Computed values

When monoclinic LaMgAuTe3 (No. 11) is calculated with r²SCAN+rVV10, the ratio of bulk modulus to shear modulus is 2.51, the longitudinal elastic wave velocity (v_l) is 3.04 km/s, the transverse wave speed c_T is 1.55 km/s, the v_m is 1.74 km/s, the θ_D is 169 K and the minimum lattice contribution to the thermal conductivity is 0.37 W/mK.

When TaRhIrPd (Pmmm) is calculated with DFT-r2SCAN (remark: metallic, and in good metals electrons carry most of the heat), the ratio of bulk modulus to shear modulus is 2.00, the longitudinal elastic wave velocity (v_l) is 5.40 km/s, the transverse wave speed c_T is 2.96 km/s, the v_m is 3.30 km/s, the θ_D is 400 K and the minimum lattice contribution to the thermal conductivity is 1.0 W/mK.

We ran r²SCAN+rVV10 on monoclinic La4GaPS2 (No. 10) (remark: metallic, and in good metals electrons carry most of the heat) and found that its ratio of bulk modulus to shear modulus is 1.82, its longitudinal elastic wave velocity (v_l) is 4.74 km/s, its transverse wave speed c_T is 2.67 km/s, its v_m is 2.97 km/s, its θ_D is 293 K and its minimum lattice contribution to the thermal conductivity is 0.62 W/mK.

We ran DFT-r2SCAN on orthorhombic Zr2Zn3Ga (No. 69) (remark: metallic, and in good metals electrons carry most of the heat) and found that its ratio of bulk modulus to shear modulus is 1.42, its longitudinal elastic wave velocity (v_l) is 5.60 km/s, its transverse wave speed c_T is 3.37 km/s, its v_m is 3.73 km/s, its θ_D is 431 K and its minimum lattice contribution to the thermal conductivity is 1.0 W/mK.

We ran r²SCAN+rVV10 on monoclinic AgBi3Te5 (No. 12) and found that its ratio of bulk modulus to shear modulus is 2.40, its longitudinal elastic wave velocity (v_l) is 2.75 km/s, its transverse wave speed c_T is 1.42 km/s, its v_m is 1.59 km/s, its θ_D is 148 K and its minimum lattice contribution to the thermal conductivity is 0.30 W/mK.

When tetragonal ordered Cd0.25Zn0.75Se (No. 115) is calculated with r²SCAN+rVV10, the ratio of bulk modulus to shear modulus is 2.63, the longitudinal elastic wave velocity (v_l) is 4.21 km/s, the transverse wave speed c_T is 2.11 km/s, the v_m is 2.37 km/s, the θ_D is 245 K and the minimum lattice contribution to the thermal conductivity is 0.57 W/mK.

When Ir2ZrAl (I4/mmm) is calculated with DFT-r2SCAN (remark: metallic, and in good metals electrons carry most of the heat), the ratio of bulk modulus to shear modulus is 2.21, the longitudinal elastic wave velocity (v_l) is 5.25 km/s, the transverse wave speed c_T is 2.79 km/s, the v_m is 3.12 km/s, the θ_D is 370 K and the minimum lattice contribution to the thermal conductivity is 0.96 W/mK.

When tetragonal RuRhAl2 (No. 123) is calculated with DFT-r2SCAN (remark: metallic, and in good metals electrons carry most of the heat), the ratio of bulk modulus to shear modulus is 1.69, the longitudinal elastic wave velocity (v_l) is 6.95 km/s, the transverse wave speed c_T is 3.99 km/s, the v_m is 4.43 km/s, the θ_D is 559 K and the minimum lattice contribution to the thermal conductivity is 1.5 W/mK.

When orthorhombic Sr2TaN3 (No. 36) is calculated with DFT-r2SCAN, the ratio of bulk modulus to shear modulus is 2.74, the longitudinal elastic wave velocity (v_l) is 4.79 km/s, the transverse wave speed c_T is 2.37 km/s, the v_m is 2.66 km/s, the θ_D is 298 K and the minimum lattice contribution to the thermal conductivity is 0.75 W/mK.

When rhombohedral Ba2AuP (No. 160) is calculated with r²SCAN+rVV10, the ratio of bulk modulus to shear modulus is 2.05, the longitudinal elastic wave velocity (v_l) is 2.89 km/s, the transverse wave speed c_T is 1.57 km/s, the v_m is 1.75 km/s, the θ_D is 158 K and the minimum lattice contribution to the thermal conductivity is 0.31 W/mK.

When Ga4Sn (C2/m) is calculated with DFT-r2SCAN (remark: metallic, and in good metals electrons carry most of the heat), the ratio of bulk modulus to shear modulus is 3.96, the longitudinal elastic wave velocity (v_l) is 3.37 km/s, the transverse wave speed c_T is 1.46 km/s, the v_m is 1.65 km/s, the θ_D is 178 K and the minimum lattice contribution to the thermal conductivity is 0.46 W/mK.

When orthorhombic BaCaMgSbAs (No. 36) is calculated with r²SCAN+rVV10, the ratio of bulk modulus to shear modulus is 1.50, the longitudinal elastic wave velocity (v_l) is 4.27 km/s, the transverse wave speed c_T is 2.54 km/s, the v_m is 2.81 km/s, the θ_D is 268 K and the minimum lattice contribution to the thermal conductivity is 0.53 W/mK.

We ran DFT-r2SCAN on orthorhombic YNi4Cu (No. 65) (remark: metallic, and in good metals electrons carry most of the heat) and found that its ratio of bulk modulus to shear modulus is 2.19, its longitudinal elastic wave velocity (v_l) is 5.59 km/s, its transverse wave speed c_T is 2.97 km/s, its v_m is 3.32 km/s, its θ_D is 416 K and its minimum lattice contribution to the thermal conductivity is 1.1 W/mK.

When orthorhombic thallium(I) formate (No. 52) is calculated with DFT-r2SCAN, the ratio of bulk modulus to shear modulus is 2.08, the longitudinal elastic wave velocity (v_l) is 1.98 km/s, the transverse wave speed c_T is 1.07 km/s, the v_m is 1.20 km/s, the θ_D is 143 K and the minimum lattice contribution to the thermal conductivity is 0.37 W/mK.

When tetragonal Y5RhAg4 (No. 123) is calculated with DFT-r2SCAN (remark: metallic, and in good metals electrons carry most of the heat), the ratio of bulk modulus to shear modulus is 2.74, the longitudinal elastic wave velocity (v_l) is 4.08 km/s, the transverse wave speed c_T is 2.02 km/s, the v_m is 2.27 km/s, the θ_D is 238 K and the minimum lattice contribution to the thermal conductivity is 0.56 W/mK.

When orthorhombic Ba3Al11 (No. 71) is calculated with DFT-r2SCAN (remark: metallic, and in good metals electrons carry most of the heat), the ratio of bulk modulus to shear modulus is 1.52, the longitudinal elastic wave velocity (v_l) is 5.10 km/s, the transverse wave speed c_T is 3.02 km/s, the v_m is 3.35 km/s, the θ_D is 348 K and the minimum lattice contribution to the thermal conductivity is 0.75 W/mK.

We ran DFT-r2SCAN on orthorhombic Ni2Pt (No. 71) (remark: metallic, and in good metals electrons carry most of the heat) and found that its ratio of bulk modulus to shear modulus is 2.48, its longitudinal elastic wave velocity (v_l) is 5.00 km/s, its transverse wave speed c_T is 2.56 km/s, its v_m is 2.87 km/s, its θ_D is 370 K and its minimum lattice contribution to the thermal conductivity is 1.1 W/mK.

When monoclinic Na5SiP3 (No. 14) is calculated with DFT-r2SCAN, the ratio of bulk modulus to shear modulus is 1.77, the longitudinal elastic wave velocity (v_l) is 5.30 km/s, the transverse wave speed c_T is 3.01 km/s, the v_m is 3.34 km/s, the θ_D is 362 K and the minimum lattice contribution to the thermal conductivity is 0.83 W/mK.

When Hf5In (Cmmm) is calculated with DFT-r2SCAN (remark: metallic, and in good metals electrons carry most of the heat), the ratio of bulk modulus to shear modulus is 2.26, the longitudinal elastic wave velocity (v_l) is 3.65 km/s, the transverse wave speed c_T is 1.92 km/s, the v_m is 2.15 km/s, the θ_D is 229 K and the minimum lattice contribution to the thermal conductivity is 0.53 W/mK.

We ran DFT-r2SCAN on monoclinic LaRuO4F (No. 12) and found that its ratio of bulk modulus to shear modulus is 3.71, its longitudinal elastic wave velocity (v_l) is 3.98 km/s, its transverse wave speed c_T is 1.77 km/s, its v_m is 2.00 km/s, its θ_D is 226 K and its minimum lattice contribution to the thermal conductivity is 0.61 W/mK.

When Ca2Ag4InSn3 (P-4m2) is calculated with DFT-r2SCAN (remark: metallic, and in good metals electrons carry most of the heat), the ratio of bulk modulus to shear modulus is 3.85, the longitudinal elastic wave velocity (v_l) is 3.40 km/s, the transverse wave speed c_T is 1.49 km/s, the v_m is 1.69 km/s, the θ_D is 174 K and the minimum lattice contribution to the thermal conductivity is 0.43 W/mK.

When monoclinic Ba6S5 (No. 12) is calculated with r²SCAN+rVV10 (remark: metallic, and in good metals electrons carry most of the heat), the ratio of bulk modulus to shear modulus is 1.68, the longitudinal elastic wave velocity (v_l) is 3.92 km/s, the transverse wave speed c_T is 2.26 km/s, the v_m is 2.51 km/s, the θ_D is 228 K and the minimum lattice contribution to the thermal conductivity is 0.44 W/mK.

We ran DFT-r2SCAN on olivine iron thiosilicate and found that its ratio of bulk modulus to shear modulus is 2.04, its longitudinal elastic wave velocity (v_l) is 5.77 km/s, its transverse wave speed c_T is 3.14 km/s, its v_m is 3.50 km/s, its θ_D is 397 K and its minimum lattice contribution to the thermal conductivity is 0.97 W/mK.

When orthorhombic SrPtAu2In (No. 44) is calculated with DFT-r2SCAN (remark: metallic, and in good metals electrons carry most of the heat), the ratio of bulk modulus to shear modulus is 4.57, the longitudinal elastic wave velocity (v_l) is 3.06 km/s, the transverse wave speed c_T is 1.26 km/s, the v_m is 1.42 km/s, the θ_D is 150 K and the minimum lattice contribution to the thermal conductivity is 0.39 W/mK.